AuBiS2 (gold bismuth sulfide) (R-3m), (0001)-plane biaxial strain: -1.5%
functional: DFT-PBEsol
theoretical min. direct gap: 1.501 eV

Rb4SSe3 (P3m1)
functional: DFT (r2SCAN)
conduction-band effective mass: 0.63 m₀

LaPdGa2Si (lanthanum palladium gallium silicide) (I4mm)
functional: hybrid DFT (HSE06)
average volume per atom: 19.4 A^3/atom

Al2NP (Pmc21), (010)-plane biaxial strain: -3%
functional: PET-OMat-S (machine-learned potential)
strain energy per atom: 18.59 meV/atom
mean in-plane stress σ_∥ (positive = tensile): -6.837 GPa